Computed values

Within HSE06 with spin–orbit coupling, Al0.1875In0.8125P/Ga0.3125In0.6875P, coherently strained to (110)-oriented Al0.1875In0.8125P is found to have an electron barrier from the first layer into the second of -0.207 eV, a hole barrier from the first layer into the second of -0.145 eV, a calculated first layer's gap of 1.822 eV and a calculated second layer's gap of 1.470 eV.
GaN(000$\bar{1}$) covered by Ta$_{2}$AlC was studied in r2SCAN with HSE06 band edges (remark: this method failed its lab check), where its electron barrier equals 0.85 eV and its hole barrier equals 2.31 eV.
Within r2SCAN meta-GGA, Ga-doped Ti at 750 K is found to have a free energy of segregation to grain boundaries of -0.239 eV, a segregation energy at the deepest site of -0.183 eV and a volume added per dissolved atom of -3.823 Å³.
Within r2SCAN+rVV10, antifluorite Ir$_{2}$P(100)/monoclinic Gd$_{3}$BiO$_{3}$(100) is found to have a shortest distance across of 2.09 Å and an interface dipole of 2.18 eV.
AlN(000$\bar{1}$) covered by YCu$_{2}$ was studied in r2SCAN meta-GGA, where its interface energy equals 1.33 J/m².
orthorhombic BaAu$_{2}$P$_{4}$(001)/orthorhombic ThS$_{2}$(100) was studied in r2SCAN+rVV10, where its shortest distance across equals 2.13 Å.
Within r2SCAN meta-GGA, a film of MoSi$_{3}$ on amorphous Al$_{2}$O$_{3}$ (remark: a learned potential made the glass) is found to have a work function of the parted electrode of 4.767 eV and a unrelaxed work of separation of 1.329 J/m².
a film of crystalline Ir$_{3}$Ti on amorphous Al$_{2}$O$_{3}$ was studied in r2SCAN meta-GGA (remark: a learned potential made the glass; this method failed its lab check), where its effective work function equals 4.888 eV.
cubic InSb(110)/tetragonal InGaSb$_{2}$(100) [zincblende (110)], coincidence cell 3 was studied in r2SCAN+rVV10 with HSE06 band edges (remark: this method missed its lab check), where its valence offset (film less substrate) equals -0.05 eV and its conduction offset (film less substrate) equals -0.07 eV.
substitutional S on the Ge/Si site at the NiSi$_{0.5}$Ge$_{0.5}$(010)/Si$_{0.5}$Ge$_{0.5}$(001) interface (1.62×10¹⁴/cm²) was studied in HSE06 hybrid DFT (remark: a lone dopant may differ; an idealized interface; the same calculation in r2SCAN failed its lab check), where its energy relative to the main interface site (in place of Ge, in the interior of Si0.5Ge0.5) equals 1.54 eV, its energy relative to the main interface site (in place of Ge, in the third atomic layer of Si0.5Ge0.5) equals 0.82 eV, its energy relative to the main interface site (in place of Si, in the first atomic layer of NiSi0.5Ge0.5) equals -0.05 eV, its energy relative to the main interface site (in place of Ge, in the second atomic layer of NiSi0.5Ge0.5) equals 0.00 eV and its energy relative to the main interface site (in place of Ge, in the interior of NiSi0.5Ge0.5) equals 0.64 eV.
Within r2SCAN+rVV10, CsCl-type TiTc(110)/cubic CoSi(110) is found to have a work of separation of 4.63 J/m², a shortest distance across of 2.26 Å and a contact potential of -0.47 eV.
Within r2SCAN meta-GGA, GaSb(100) covered by Y is found to have an interface energy of -2.45 J/m².
monolayer MgAl$_{2}$S$_{4}$ stacked on monolayer ZrNCl was studied in HSE06 with r2SCAN's spin-orbit shift, where its calculated lower sheet's gap equals 2.881 eV and its calculated upper sheet's gap equals 3.018 eV.
YB12 on F-terminated diamond(110) was studied in r2SCAN meta-GGA, where its interface energy equals -2.63 J/m².
the interface between Ta(110) and SrO-terminated SrTiO$_{3}$(001) (cubic perovskite type) was studied in r2SCAN+rVV10 with HSE06 band edges (remark: the interface didn't stay intact), where its electron barrier equals -0.03 eV.
Ni3B on GaN(10-10) was studied in r2SCAN meta-GGA, where its interface energy equals 1.98 J/m².